Crystal	Space group	Functional	Result
trigonal F6 In1 Si1 Tl1	P3m1	r²SCAN	Tl 6s PDOS per atom integrated over occupied states 1.9; occupied Tl 6s band center relative to the valence band maximum -2.50 eV; Tl 6p PDOS per atom integrated over occupied states 0.4; occupied Tl 6p band center relative to the valence band maximum -3.87 eV; In 5s PDOS per atom integrated over occupied states 1.8; occupied In 5s band center relative to the valence band maximum -0.74 eV
LaCo12B6	R-3m	r²SCAN	B 2p PDOS per atom integrated over occupied states 2.7; DOS-weighted average of E − EF over occupied B 2p states -4.31 eV
orthorhombic F8 Na2 Tl1 Y1	Pmmm	r²SCAN	F 2p PDOS per atom integrated over occupied states 5.6; occupied F 2p band center relative to the valence band maximum -1.47 eV
orthorhombic Ca1 Ir1 Sn1 Zn1	Cmc21	r²SCAN	Sn 5p PDOS per atom integrated over occupied states 3.4; DOS-weighted average of E − EF over occupied Sn 5p states -3.04 eV
monoclinic Ge1 Mn5 Pd6	C2/m	r²SCAN	Mn 3d PDOS per atom integrated over occupied states 5.4; DOS-weighted average of E − EF over occupied Mn 3d states -3.43 eV; Pd 4d PDOS per atom integrated over occupied states 9.4; DOS-weighted average of E − EF over occupied Pd 4d states -3.56 eV; Ge 4s PDOS per atom integrated over occupied states 1.5; DOS-weighted average of E − EF over occupied Ge 4s states -9.25 eV
cubic Ba2 Ce1 O6 Pt1	Fm-3m	r²SCAN	Pt 5d PDOS per atom integrated over occupied states 7.5; occupied Pt 5d band center relative to the valence band maximum -3.64 eV; O 2p PDOS per atom integrated over occupied states 4.9; occupied O 2p band center relative to the valence band maximum -2.77 eV
hexagonal I1 La2 Ru2	P63/mmc	r2SCAN+rVV10	I 5p PDOS per atom integrated over occupied states 5.3; DOS-weighted average of E − EF over occupied I 5p states -4.96 eV
hexagonal Ca2 Ge1 Ni3	P63/mmc	r²SCAN	Ni 3d PDOS per atom integrated over occupied states 9.0; DOS-weighted average of E − EF over occupied Ni 3d states -1.58 eV; Ge 4s PDOS per atom integrated over occupied states 1.6; DOS-weighted average of E − EF over occupied Ge 4s states -8.92 eV; Ge 4p PDOS per atom integrated over occupied states 3.6; DOS-weighted average of E − EF over occupied Ge 4p states -3.13 eV
orthorhombic Ga1 Ge1 La2	Amm2	r²SCAN	Ga 4p PDOS per atom integrated over occupied states 2.1; DOS-weighted average of E − EF over occupied Ga 4p states -1.76 eV; Ge 4s PDOS per atom integrated over occupied states 1.3; DOS-weighted average of E − EF over occupied Ge 4s states -8.22 eV; Ge 4p PDOS per atom integrated over occupied states 2.9; DOS-weighted average of E − EF over occupied Ge 4p states -2.08 eV
orthorhombic Ni2 Sn1 Zr2	Cmmm	r²SCAN	Zr 4d PDOS per atom integrated over occupied states 3.1; DOS-weighted average of E − EF over occupied Zr 4d states -2.35 eV; Ni 3d PDOS per atom integrated over occupied states 8.8; DOS-weighted average of E − EF over occupied Ni 3d states -2.33 eV; Sn 5s PDOS per atom integrated over occupied states 1.4; DOS-weighted average of E − EF over occupied Sn 5s states -7.95 eV
triclinic C9H13Cl3N2O	P-1	r2SCAN+rVV10	C 2p PDOS per atom integrated over occupied states 2.7; occupied C 2p band center relative to the valence band maximum -5.57 eV; H 1s PDOS per atom integrated over occupied states 0.7; occupied H 1s band center relative to the valence band maximum -5.87 eV; O 2p PDOS per atom integrated over occupied states 4.7; occupied O 2p band center relative to the valence band maximum -3.31 eV
orthorhombic Ba3 Cu1 Ga4	Pmmn	r²SCAN	Ga 4p PDOS per atom integrated over occupied states 2.7; DOS-weighted average of E − EF over occupied Ga 4p states -1.86 eV
BaPdIn	Pbcm	r²SCAN	Ba 5p PDOS per atom integrated over occupied states 5.9; DOS-weighted average of E − EF over occupied Ba 5p states -14.08 eV; Pd 4d PDOS per atom integrated over occupied states 9.5; DOS-weighted average of E − EF over occupied Pd 4d states -2.95 eV; In 5s PDOS per atom integrated over occupied states 1.4; DOS-weighted average of E − EF over occupied In 5s states -5.50 eV
orthorhombic Co1 Hf1 Zr2	Cmcm	r²SCAN	Hf 5d PDOS per atom integrated over occupied states 3.0; DOS-weighted average of E − EF over occupied Hf 5d states -1.71 eV; Zr 4d PDOS per atom integrated over occupied states 3.2; DOS-weighted average of E − EF over occupied Zr 4d states -1.65 eV; Co 3d PDOS per atom integrated over occupied states 7.8; DOS-weighted average of E − EF over occupied Co 3d states -2.18 eV
rhombohedral Au4 Ba1 Bi2 Ca1	R-3m	r2SCAN+rVV10	Bi 6p PDOS per atom integrated over occupied states 3.8; DOS-weighted average of E − EF over occupied Bi 6p states -3.15 eV
rhombohedral Ba1 Sr3 Zn3	R-3m	r²SCAN	Ba 5p PDOS per atom integrated over occupied states 6.0; DOS-weighted average of E − EF over occupied Ba 5p states -14.46 eV; Zn 3d PDOS per atom integrated over occupied states 10; DOS-weighted average of E − EF over occupied Zn 3d states -7.43 eV